Ca3Al3P (space group P21/m) by r2SCAN -> formation energy -0.63 eV atom⁻¹
Li4ICl3 (space group Pmn21) by r2SCAN -> formation energy -1.89 eV atom⁻¹
TiNbSn2Sb2 (space group P4mm) by r2SCAN -> formation energy -0.21 eV atom⁻¹
V6CrSi (space group Pm-3) by r2SCAN -> formation energy -0.24 eV atom⁻¹
Hf2CrAl3 (space group P63/mmc) by r2SCAN -> formation energy -0.42 eV atom⁻¹
CsH3As4O12 (space group P1) by r2SCAN -> formation energy -1.33 eV atom⁻¹
Cs2YHg3F12 (space group R-3m) by r2SCAN -> formation energy -2.45 eV atom⁻¹
Y6MnSn2 (space group P-62m) by r2SCAN -> formation energy -0.51 eV atom⁻¹
PdAuZn2 (space group P4/mmm) by r2SCAN -> formation energy -0.41 eV atom⁻¹
In12Ga4Ir2O15 (space group Pnn2) by r2SCAN -> formation energy -1.55 eV atom⁻¹
MgMn2AsO4 (space group C2/c) by r2SCAN+U -> formation energy -1.69 eV atom⁻¹
Pt7SnSb2 (space group I4/mmm) by r2SCAN -> formation energy -0.34 eV atom⁻¹